First-principles data

Formula  Case  Method  Remark  Result
α-cristobalite SiO2(101) at a hydroxyl coverage of 4.9 nm⁻² (one OH per silanol Si)  reaction Y-O-H* + Ti(OMe)4 → Y-O-Ti(OMe)3* + MeOH (next cycle's ligand exchange; following O-H* + YCp3 → O-Y(C5H5)2* + CpH and then O-Y(C5H5)2* + H2O → O-Y(C5H5)(OH)* + CpH and then O-Y(C5H5)(OH)* + H2O → O-Y(OH)2* + CpH; the grafted Y is bonded to three O and one OH of the surface), 1.63 nm² cell  r2SCAN+rVV10  a surface group had already gained or lost an atom, unlike in the equation; the reference surface relaxed to a lower form; the starting fragment isn't quite the equation's  highest occupied level of the slab relative to the vacuum level before the reaction -6.77 eV; lowest unoccupied orbital energy of the unreacted slab on the vacuum scale -1.23 eV; change in the supercell dipole moment along the outward surface normal from the pre-reaction surface to the TS 0.07 e Å
β-Si3N4(10-10) with NH2 and NH coverages of 4.5 and 4.5 nm⁻²  etch step (*N)SiF3 + HF(g) + NH3(g) → *NH + NH3(g) + SiF4(g) (HF breaking the last Si-N back bond, with NH3 as the proton's relay; once the site has reacted with 2 HF; the site also has a dative bond to *NH2), 1.32 nm² cell  r2SCAN+rVV10  -  highest occupied level of the slab relative to the vacuum level before reaction -4.98 eV; slab conduction band minimum (CBM) including surface states, relative to vacuum, before reaction -0.89 eV; highest occupied eigenvalue of the reacted slab, referenced to the vacuum level, with no gas-phase products present -4.80 eV; lowest unoccupied eigenvalue of the reacted slab, referenced to the vacuum level, with no gas-phase products present -0.75 eV